Calculated properties

Compound	Space group	System	Theory	Bader charge of Hf (ground state) [e]	Change in the Bader charge of Hf (from the perfect crystal) [e]
monoclinic hafnium oxide	P2$_{1}$/c	vanadium substituting for hafnium, charge +1, atom: Hf with 7 O at 2.03 to 2.20 Å, 3.9 Å from the defect	r2SCAN	2.66	0.01